Calculated properties

Mg2Y (space group I4_1/amd) by MEAM (force field) -> lowest zone-center optical phonon frequency (negative if imaginary) 62.11 cm-1
La3Ir7Rh2 (space group R-3m) by PBEsol -> lowest zone-center optical phonon frequency (negative if imaginary) 54.72 cm-1
BaSrCuGe (space group R3m) by PET-OMAD-S (machine-learned potential) -> lowest zone-center optical phonon frequency (negative if imaginary) 64.58 cm-1
In3GaNAs3 (space group Cm) by PET-OMat-S (machine-learned potential) -> lowest zone-center optical phonon frequency (negative if imaginary) 34.96 cm-1
Ti3MoCo2Si3 (space group Amm2) by PBEsol -> lowest zone-center optical phonon frequency (negative if imaginary) 144.9 cm-1
Ta2WMo (space group P4/mmm) by EAM (force field) -> lowest zone-center optical phonon frequency (negative if imaginary) 108.4 cm-1
Cu7Zn2 (space group P-62m) by PBEsol -> lowest zone-center optical phonon frequency (negative if imaginary) 34.33 cm-1
La2Pd6B (space group P-3m1) by PBEsol -> lowest zone-center optical phonon frequency (negative if imaginary) 66.13 cm-1
MgY2GeO6 (space group R-3) by PBEsol -> lowest zone-center optical phonon frequency (negative if imaginary) 82.77 cm-1
Sr4GaBi (space group C2/c) by PET-MAD-S 1.6 (machine-learned potential) -> lowest zone-center optical phonon frequency (negative if imaginary) -70.78 cm-1
Rh3CuGa4 (space group I4/mmm) by r2SCAN -> lowest zone-center optical phonon frequency (negative if imaginary) 82.74 cm-1
SrZrPt2 (space group P4/mmm) by PET-MAD-S 1.6 (machine-learned potential) -> lowest zone-center optical phonon frequency (negative if imaginary) 72.86 cm-1
Sc3AuO6 (space group P-1) by MACE-MPA-0 (machine-learned potential) -> lowest zone-center optical phonon frequency (negative if imaginary) 118.5 cm-1
Na2LiCoH6 (space group P-3m1) by MACE-MPA-0 (machine-learned potential) -> lowest zone-center optical phonon frequency (negative if imaginary) 136.4 cm-1
BaIrPtGa2 (space group P4/nmm) by PBEsol -> lowest zone-center optical phonon frequency (negative if imaginary) 52.89 cm-1
HfPt8 (space group I4/mmm) by PBEsol -> lowest zone-center optical phonon frequency (negative if imaginary) 94.98 cm-1
Sc3CoZn2 (space group P4/mmm) by SevenNet-0 (machine-learned potential) -> lowest zone-center optical phonon frequency (negative if imaginary) 66.43 cm-1
Na2AgCl3 (space group I4/mmm) by PBEsol -> lowest zone-center optical phonon frequency (negative if imaginary) 40.59 cm-1, mean high-frequency relative permittivity 3.406, long-wavelength refractive index n_∞ averaged over polarisation directions 1.846, n_e − n_o -0.062
Ti5Rh4Pt (space group P4/mmm) by PBEsol -> lowest zone-center optical phonon frequency (negative if imaginary) 43.53 cm-1
ZnReF6 (space group R-3) by SevenNet-l3i5 (machine-learned potential) -> lowest zone-center optical phonon frequency (negative if imaginary) 98.75 cm-1
Sc2SbTe (space group P6_3/mmc) by PET-OMat-S (machine-learned potential) -> lowest zone-center optical phonon frequency (negative if imaginary) 69.41 cm-1
Cu2MnSiS4 (space group I-42m) by PET-OMat-S (machine-learned potential) -> lowest zone-center optical phonon frequency (negative if imaginary) 81.09 cm-1
Sc2Pd4ZnIn (space group R-3m) by PET-OMAD-S (machine-learned potential) -> lowest zone-center optical phonon frequency (negative if imaginary) 61.16 cm-1
ZrTiMoPd (space group F-43m) by EAM (force field) -> lowest zone-center optical phonon frequency (negative if imaginary) 157.5 cm-1
Sr2CoCuP2 (space group P-6m2) by PBEsol -> lowest zone-center optical phonon frequency (negative if imaginary) 92.97 cm-1
Ca3Pd2Ga3Ge (space group P-62m) by PBEsol -> lowest zone-center optical phonon frequency (negative if imaginary) 84.43 cm-1
ZrTi3Nb3 (space group P2_1/m) by MACE-MPA-0 (machine-learned potential) -> lowest zone-center optical phonon frequency (negative if imaginary) -49.88 cm-1
CoIn6Bi2 (space group P-62m) by PBEsol -> lowest zone-center optical phonon frequency (negative if imaginary) 35.68 cm-1
Ga3Al2P2Sb3 (space group Cm) by PET-OMat-S (machine-learned potential) -> lowest zone-center optical phonon frequency (negative if imaginary) 50.13 cm-1
Ag5Te2Se (space group C2/c) by PBEsol -> lowest zone-center optical phonon frequency (negative if imaginary) 10.66 cm-1
Fe5Ni7 (space group C2/m) by MACE-MPA-0 (machine-learned potential) -> lowest zone-center optical phonon frequency (negative if imaginary) 136.7 cm-1
MgCd4Se5 (space group Cm) by PET-OMat-S+D3(BJ) (machine-learned potential) -> lowest zone-center optical phonon frequency (negative if imaginary) 35.58 cm-1